Within r²SCAN+U, Ba2Sr2HgMn2O9 in P321 (remark: the magnetic order is undecided) is found to have a net magnetic moment μ of 0.00 μB/atom.
Al7Au2N7 in P3m1, No. 156 was studied in DFT-r2SCAN, where its net magnetic moment μ equals 0.00 μB/atom.
ZnCoAlO4 in P4122 was studied in r²SCAN+U, where its net magnetic moment μ equals 0.00 μB/atom.
Ge2Te3Tl in P-31m, No. 162 was studied in r²SCAN+rVV10, where its net magnetic moment μ equals 0.00 μB/atom.
Within DFT-r2SCAN, O11Pb3Re3 in Pn-3, No. 201 is found to have a net magnetic moment μ of 0.00 μB/atom.
Within DFT-PBEsol, CaCu5 in P6/mmm, No. 191 is found to have a net magnetic moment μ of 0.00 μB/atom.
HgO8SmW2 in P2_1/c, No. 14 was studied in r²SCAN+rVV10 (remark: 4f moments left out), where its net magnetic moment μ equals 0.00 μB/atom.
Within DFT-r2SCAN, MnRuSn in P2_1/m, No. 11 is found to have a net magnetic moment μ of 0.00 μB/atom.
Co2GaAs in Pmm2 was studied in DFT-r2SCAN, where its net magnetic moment μ equals 0.00 μB/atom.
Within DFT-r2SCAN, Al2Na4NbO10Ta in Pm, No. 6 is found to have a net magnetic moment μ of 0.00 μB/atom.
Within DFT-HSE06, InNaS2 in R-3m, No. 166 is found to have a net magnetic moment μ of 0.00 μB/atom.
Sb2Te3 in P-3m1, No. 164 was studied in r²SCAN+rVV10, where its net magnetic moment μ equals 0.00 μB/atom.
Au4Cu8SrZn in I4/mcm, No. 140 was studied in DFT-r2SCAN, where its net magnetic moment μ equals 0.00 μB/atom.
Within r²SCAN+rVV10, Cl4Na2Sn in Fmm2, No. 42 is found to have a net magnetic moment μ of 0.00 μB/atom.
Al10Li5N20Nb3V2 in P2_1, No. 4 was studied in SCAN, where its net magnetic moment μ equals 0.00 μB/atom.
BLuO3 in Cmcm, No. 63 was studied in r²SCAN+rVV10, where its net magnetic moment μ equals 0.00 μB/atom.
Within DFT-r2SCAN, NiBeSi in F-43m is found to have a net magnetic moment μ of 0.00 μB/atom.
Within r²SCAN+rVV10, Bi3Li in P4/mmm, No. 123 is found to have a net magnetic moment μ of 0.00 μB/atom.
Within DFT-PBEsol, N2O22W9 in Cmmm, No. 65 is found to have a net magnetic moment μ of 0.00 μB/atom.
Within r²SCAN+rVV10, monoclinic AsSi is found to have a net magnetic moment μ of 0.00 μB/atom.
Ag4Mn3O8 in R-3m, No. 166 was studied in r²SCAN+U, where its net magnetic moment μ equals 0.00 μB/atom.
Within r²SCAN+rVV10, AlGeN3Sr in Cc, No. 9 is found to have a net magnetic moment μ of 0.00 μB/atom.
C3N2Nb2Ti3 in R3m, No. 160 was studied in DFT-r2SCAN, where its net magnetic moment μ equals 0.00 μB/atom.
Within DFT-HSE06, Cs4Ge4O6S3Se in R3m, No. 160 is found to have a net magnetic moment μ of 0.00 μB/atom.
Within DFT-r2SCAN, Ga4MgSe7 in Imm2, No. 44 is found to have a net magnetic moment μ of 0.00 μB/atom.
CuIn8O8 in Fm-3m, No. 225 was studied in DFT-r2SCAN, where its net magnetic moment μ equals 0.00 μB/atom.
Lu2O3 in C2/m, No. 12 was studied in r²SCAN0, where its net magnetic moment μ equals 0.00 μB/atom.
Au2CuZn3 in P4/mmm, No. 123 was studied in DFT-r2SCAN, where its net magnetic moment μ equals 0.00 μB/atom.
BaFeN2 in C2/c was studied in DFT-r2SCAN, where its net magnetic moment μ equals 0.00 μB/atom.
C15 LaMg2 in Fd-3m was studied in DFT-PBEsol, where its net magnetic moment μ equals 0.00 μB/atom.
Within DFT-r2SCAN, BBe5Co3 in P-62m, No. 189 is found to have a net magnetic moment μ of 0.25 μB/atom.
Within DFT-r2SCAN, MgZrO3 in R3c is found to have a net magnetic moment μ of 0.00 μB/atom.